Computed values

SrTi₄O₈ (R3̄m, No. 166) by TM -> density of states N(E) averaged over approximately E_F ± 0.4 eV 0.583 states/eV per atom
MgLa₂CoC (P4/mmm, No. 123) by SG4 -> density of states N(E) averaged over approximately E_F ± 0.4 eV 0.704 states/eV per atom
PtAg₃ (I4/mmm, No. 139), substitutional Au impurity at the Ag site (Au_Ag) (site 1 of 2), sublattice concentration 1/24 by r2SCAN -> density of states N(E) averaged over approximately E_F ± 0.4 eV 0.271 states/eV per atom
Mo₃Ir (Pm3̄n, No. 223), substitutional Sn impurity at the Ir site (Sn_Ir), sublattice concentration 1/8 by LDA -> density of states N(E) averaged over approximately E_F ± 0.4 eV 1.022 states/eV per atom
Sc2NiAl (Pmm2) by SG4 -> density of states N(E) averaged over approximately E_F ± 0.4 eV 0.664 states/eV per atom
PtTe₂ (P3̄m1, No. 164) by MS0 -> density of states N(E) averaged over approximately E_F ± 0.4 eV 0.383 states/eV per atom
MgHfTi₂C (P4/mmm, No. 123) by LDA -> density of states N(E) averaged over approximately E_F ± 0.4 eV 0.656 states/eV per atom
Pd2Au4In3 (C2/c) by MS-B86bl -> density of states N(E) averaged over approximately E_F ± 0.4 eV 0.297 states/eV per atom
Ca₃Ni₇Si₂ (C2/m, No. 12) by PBEsol -> density of states N(E) averaged over approximately E_F ± 0.4 eV 0.572 states/eV per atom
RuNi₃Si₄ (R3, No. 146) by HSE06 -> density of states N(E) averaged over approximately E_F ± 0.4 eV 0.215 states/eV per atom
LaIrPdAs2 (P4/nmm), Pb substituting for As (5-fold site), 1 in 16 by HSE06 (remark: doubtful: the differences between the cells may be largely numerical noise or rounding) -> density of states N(E) averaged over approximately E_F ± 0.4 eV 0.332 states/eV per atom
Hf3Ge2 (P4/mbm), Rh substituting for Ge, 1 in 12 by PBEsol -> density of states N(E) averaged over approximately E_F ± 0.4 eV 0.704 states/eV per atom
TiNb₅Mo₆ (Immm, No. 71) by HSE06 -> density of states N(E) averaged over approximately E_F ± 0.4 eV 0.756 states/eV per atom
Sc6SiSe5 (C2/m) by r2SCAN -> density of states N(E) averaged over approximately E_F ± 0.4 eV 0.454 states/eV per atom
ZnGa₂Se₄ (Cm, No. 8) by LDA -> density of states N(E) averaged over approximately E_F ± 0.4 eV 0.120 states/eV per atom
AgSnSb (P3m1, No. 156) by r2SCAN-L -> density of states N(E) averaged over approximately E_F ± 0.4 eV 0.439 states/eV per atom
Zr4ZnN3 (P63/mmc) by HISS -> density of states N(E) averaged over approximately E_F ± 0.4 eV 0.291 states/eV per atom
MgZr₂Sn (I4/mmm, No. 139) by PBEsol -> density of states N(E) averaged over approximately E_F ± 0.4 eV 0.680 states/eV per atom
RhCu (P4/nmm), neutral Cu vacancy, 32-atom cell by r2SCAN -> density of states N(E) averaged over approximately E_F ± 0.4 eV 0.978 states/eV per atom
Sr₂Cu₄AlGe₃ (C222, No. 21), substitutional Pd impurity at the Cu site (Pd_Cu) (site 3 of 3), sublattice concentration 1/12 by PBEsol -> density of states N(E) averaged over approximately E_F ± 0.4 eV 0.416 states/eV per atom
VHfNbC₃ (P3m1, No. 156), neutral vanadium-site vacancy (v_V), 24-site supercell by r2SCAN (remark: doubtful: the average over energy may be far from the value at the Fermi level itself, and can even change the other way) -> density of states N(E) averaged over approximately E_F ± 0.4 eV 0.300 states/eV per atom
TiHfTaSe6 (P1), neutral Ta vacancy, 36-atom cell by HSE06+D3(BJ) -> density of states N(E) averaged over approximately E_F ± 0.4 eV 0.191 states/eV per atom
Ca₄Mg₃ (R3̄, No. 148), neutral Ca-site vacancy (V_Ca) (next to 2 Ca and 6 Mg), 28-site supercell by LDA -> density of states N(E) averaged over approximately E_F ± 0.4 eV 0.893 states/eV per atom
Ta₂RuSi₂ (C2/m, No. 12) by PBEsol -> density of states N(E) averaged over approximately E_F ± 0.4 eV 0.465 states/eV per atom
NiCuAl₃ (P3m1, No. 156) by PBEsol -> density of states N(E) averaged over approximately E_F ± 0.4 eV 0.205 states/eV per atom
NiCu₂Al₃ (P4/mmm, No. 123), substitutional Au impurity at the Cu site (Au_Cu), sublattice concentration 1/8 by r2SCAN -> density of states N(E) averaged over approximately E_F ± 0.4 eV 0.220 states/eV per atom
SrNi₂Ge (P6₃/mmc, No. 194), substitutional Ag impurity at the Ni site (Ag_Ni), sublattice concentration 1/16 by TM -> density of states N(E) averaged over approximately E_F ± 0.4 eV 0.613 states/eV per atom
Ba₅V₅O₁₄ (P3̄m1, No. 164), substitutional N impurity at the O site (N_O) (2-fold site), sublattice concentration 1/14 by HSE06 (remark: doubtful: the cell isn't fully relaxed) -> density of states N(E) averaged over approximately E_F ± 0.4 eV 0.003 states/eV per atom, total spin magnetic moment of the cell 6 Bohr magnetons, maximum local spin moment 2.214 Bohr magnetons
Be₂Ru (P6₃/mmc, No. 194), neutral Ru-on-Be antisite defect (Ru_Be) (site 1 of 2), 36-site supercell by M11-L -> density of states N(E) averaged over approximately E_F ± 0.4 eV 0.663 states/eV per atom
D03 Fe₃Ga (Fm3̄m, No. 225), substitutional Mn impurity at the Ga site (Mn_Ga), sublattice concentration 1/8 by r2SCAN -> density of states N(E) averaged over approximately E_F ± 0.4 eV 0.660 states/eV per atom, spin polarization around the Fermi energy -46.98 %, total spin magnetic moment of the cell 65.08 Bohr magnetons, maximum local spin moment 3.107 Bohr magnetons
YFe₂AsP (Fmm2, No. 42) by HISS+SOC -> density of states N(E) averaged over approximately E_F ± 0.4 eV 0.238 states/eV per atom
Sr5Al6 (P-6m2), Hf substituting for Sr (14-fold site), 1 in 20 by OFR2 -> density of states N(E) averaged over approximately E_F ± 0.4 eV 0.555 states/eV per atom